* ordered Zr0.5Ti0.5SeTe (space group P3m1): DFT (LDA) DOS near EF (about ±0.2 eV) 0.349 states/eV per atom
* CsNaMgPb (space group Ama2), +1.5% uniaxial strain along [001]: DFT-PBEsol (remark: doubtful: the average over energy may be far from the value at the Fermi level itself, and can even change the other way) DOS near EF (about ±0.2 eV) 0.400 states/eV per atom
* In3GaNSb3 (space group Pm): optB88-vdW DOS near EF (about ±0.2 eV) 0.140 states/eV per atom
* Hf2 Se4 Sn1 Te2 (space group C2/m): r²SCAN+D3(BJ) DOS near EF (about ±0.2 eV) 0.190 states/eV per atom
* U2CoPtPb (space group Pmc21): DFT (LDA) DOS near EF (about ±0.2 eV) 2.307 states/eV per atom, spin polarization ratio near the Fermi energy 68.01 %, largest local spin magnetic moment μ_spin 1.368 μB
* Ge3 In1 Ir4 Sr2 (space group P-4m2): DFT (r2SCAN) DOS near EF (about ±0.2 eV) 0.424 states/eV per atom
* Re4 Ta1 W2 (space group I4mm): DFT (LDA) DOS near EF (about ±0.2 eV) 0.821 states/eV per atom
* B6 Nb1 Zr2 (space group R-3m), at the lattice parameters of NbW2B6: DFT-PBEsol DOS near EF (about ±0.2 eV) 0.199 states/eV per atom
* Cu1 Pt7 (space group Fm-3m): DFT-PBEsol DOS near EF (about ±0.2 eV) 1.208 states/eV per atom
* B2 C1 Pt2 Y1 (space group I4/mmm), uniaxial strain ∥ [001]: -2%: rev-vdW-DF2 DOS near EF (about ±0.2 eV) 0.354 states/eV per atom
* C1 Ge5 Si4 (space group Imm2): WC DOS near EF (about ±0.2 eV) 0.096 states/eV per atom
* Au5 Pb1 Zn4 (space group P4/mmm): hybrid DFT (HSE06) DOS near EF (about ±0.2 eV) 0.236 states/eV per atom
* TiIr3Ga2 (space group P4/mmm), at 5 GPa: r²SCAN+SOC DOS near EF (about ±0.2 eV) 0.330 states/eV per atom
* Ru1 Si1 Ti1 (space group P-62m): WC DOS near EF (about ±0.2 eV) 0.630 states/eV per atom
* Mn1 Si1 Zn1 (space group P4/nmm): DFT (LDA) (remark: not the ground state) DOS near EF (about ±0.2 eV) 0.526 states/eV per atom, spin polarization ratio near the Fermi energy 12.07 %, largest local spin magnetic moment μ_spin 1.672 μB
* Ca2Pt2Zn (space group Immm): DFT (r2SCAN) DOS near EF (about ±0.2 eV) 0.385 states/eV per atom
* Al1 O4 W1 (space group Cmmm), uniaxial strain ∥ [010]: +1.5%: r²SCAN+SOC DOS near EF (about ±0.2 eV) 0.172 states/eV per atom
* Co1 P1 S3 (space group C2/m): DFT (LDA) DOS near EF (about ±0.2 eV) 0.549 states/eV per atom
* HfTiAg3 (space group P4mm): DFT (r2SCAN) DOS near EF (about ±0.2 eV) 0.377 states/eV per atom, spin polarization ratio near the Fermi energy -0.72 %, largest local spin magnetic moment μ_spin 0.618 μB
* Cu4 Ni2 Pd1 (space group P-1): hybrid DFT (HSE06) DOS near EF (about ±0.2 eV) 0.372 states/eV per atom
* In3GaAs4 (space group I4/mmm), at 1.5 GPa: MN15-L DOS near EF (about ±0.2 eV) 0.535 states/eV per atom
* Hf1 In5 Rh1 (space group P4/mmm), at 2 GPa: TPSS DOS near EF (about ±0.2 eV) 0.413 states/eV per atom
* ordered Hf0.5Ti0.5S0.5Se1.5 (space group Pm), applied [010]–[100] shear of +1.5%: rev-vdW-DF2 DOS near EF (about ±0.2 eV) 0.182 states/eV per atom, strain energy per atom 0.223 meV/atom, shear stress 0.209 GPa
* Ir2SnPb7 (space group Cm), +1.5% biaxial strain in the (001) plane: DFT (r2SCAN) DOS near EF (about ±0.2 eV) 0.435 states/eV per atom, strain energy per atom 4.979 meV/atom, average of the two in-plane principal stresses (tension taken as positive) 1.889 GPa